First-principles data

Crystal & Space group & Case & Method & Remark & Surface energy [J/m2] \\
\hline
Cd2RaP2 & P-3m1 & (11-20) facet, 6.6 Å film & PBEsol & - & 0.64 \\
NbTiCN & C2/m & (100) facet, 8.7 Å film & vdW-DF3-opt1 & doubtful: it includes the strain energy of another functional's geometry & 1.77 \\
WV2HfN2 & P4mm & (110) facet, 8.7 Å film & r2SCAN & - & 2.00 \\
Pd7Pt3 & C2/m & (100) facet, 6.9 Å film & PET-OMat-S (machine-learned potential) & - & 1.74 \\
TiZrAs2 & P6_3mc & (11-20) facet, 9.2 Å film & r2SCAN & - & 1.49 \\
In3Au6Sb2 & P2_1/c & (001) facet, 4.9 Å film & OFR2 & doubtful: it includes the strain energy of another functional's geometry & 0.54 \\
Ti2ZrHf6 & P6/mmm & (10-10) facet, 8.4 Å film & PET-OMAD-S (machine-learned potential) & - & 2.06 \\
TaCs2Br6 & Fm-3m & (110) facet, 7.5 Å film & PBEsol & - & 0.10 \\
Pd4Si & P4/nbm & (100) facet, 11.0 Å film & r2SCAN & - & 1.82 \\
TiTaWAl & P4mm & (110) surface, 6.9 Å film & PBEsol & - & 2.53 \\
CoRu3V4 & P4/mmm & (110) facet, 10.5 Å film & MACE-MPA-0 (machine-learned potential) & - & 2.00 \\
Cu3AuPd2 & P4/mmm & (110) facet, 4.3 Å film & PET-OMAD-S (machine-learned potential) & - & 1.47 \\